I$\bar{4}$3m Li$_{3}$NbO$_{4}$(100)/C2/c Li$_{3}$TaO$_{4}$(001) heterojunction by r2SCAN+rVV10 with HSE06 band edges → valence band step from Li$_{3}$TaO$_{4}$ to Li$_{3}$NbO$_{4}$ -0.115 eV, conduction band step from Li$_{3}$TaO$_{4}$ to Li$_{3}$NbO$_{4}$ -0.789 eV